Simulation summary

When zinc-blende CdS is calculated with r²SCAN (remark: doubtful: it includes the strain energy of another functional's geometry), the energy difference ΔE with respect to the wurtzite phase is 2.27 meV/atom.
When β-BeO is calculated with GGA-PBEsol, the energy difference ΔE with respect to the wurtzite phase is 19.14 meV/atom.